Computed values

crystal & symmetry & system & functional & remark & surface energy σ [J/m^2] & experiment \\
\hline
rutile titania (001) & - & 5.9 Å film & DFT-PBEsol & - & 1.10 & TiO2 (rutile, P42/mnm): mean surface energy 2.2 J/m² (surface enthalpy) \\
PdCu5 & C2/m & (100) surface, 12.7 Å film & MEAM (force field) & - & 1.02 & - \\
TiAl & Pmmm & (110) surface, 9.5 Å film & MACE-MPA-0 (machine-learned potential) & - & 1.27 & - \\
Ni2CoFe (110) & Pmmm & 6.0 Å film & DFT-r2SCAN & doubtful: it includes the strain energy of another functional's geometry & 2.26 & - \\